DFT results

Calculations on Cr2N (space group Pbcn) with PBEsol+DMFT yield a computed bandgap energy of 0.00 eV. Measurements on Cr2N (P-31m) find a band gap of 0 eV (metallic, no gap).
Calculations on triclinic ordered SnS1.5Se0.5 (space group P-1, no. 2) with rev-vdW-DF2 yield a volume per atom of 24.4 Å3/atom.
With DFT-PBEsol, we obtain for trigonal In3Al3P5Sb (space group P3m1, no. 156) (-1.5% (10-10) biaxial strain) an electronic DOS in a window of about ±0.4 eV centered on the Fermi energy of 0.091 states/eV per atom, an E_strained − E_unstrained of 3.892 meV per atom and an avg. in-plane stress (+ = tension) of -1.794 GPa.
With DFT-HSE06, we obtain for rhombohedral BaTaP2 (space group R-3m, no. 166) a bulk elastic modulus of 92 GPa.
Calculations on tetragonal Au2CdSnS4 (space group I-42m, no. 121) with DFT-HSE06 yield a computed bandgap energy of 0.31 eV.
Calculations on orthorhombic BaAg2SiO3Se (space group Cmm2, no. 35) (+1% (100) biaxial strain) with DFT-HSE06 yield a computed bandgap energy of 1.23 eV.
Calculations on orthorhombic LaLuSi2 (space group Amm2, no. 38) with DFT-r2SCAN yield an electronic DOS in a window of about ±0.2 eV centered on the Fermi energy of 0.623 states/eV per atom, an average Fermi velocity of 3.481 10⁵ m/s, a polycrystalline shear modulus in the Voigt-Reuss-Hill approximation of 50.01 GPa, a modulus of elasticity (Hill average) of 124.5 GPa, a Poisson's ratio (Voigt–Reuss–Hill average) of 0.245 and an aggregate compressional wave velocity VP of 4.714 km/s.
With DFT-r2SCAN, we obtain for RbBaRhF6 (space group F-43m) a volume per atom of 15.6 Å3/atom.
With DFT-PBEsol, we obtain for tetragonal BaLaN (space group P4/nmm, no. 129) a volume per atom of 30.1 Å3/atom.
With DFT-HSE06, we obtain for monoclinic Hf4Co2NiPt (space group Pm, no. 6) (external pressure of 20 GPa) an electronic DOS in a window of about ±0.2 eV centered on the Fermi energy of 0.438 states/eV per atom.
With MS2, we obtain for orthorhombic CuGe2P3 (space group Imm2, no. 44) (remark: doubtful: it includes the strain energy of another functional's geometry) a ΔEf of -0.07 eV/atom.
With PET-OMat-S (machine-learned potential), we obtain for cubic Rb2WBr6 (space group Fm-3m, no. 225) a ΔEf of -1.21 eV/atom. Experiment gives it a formation enthalpy of -1106 kJ/mol, or -1.274 eV/atom (single crystal, 298 K).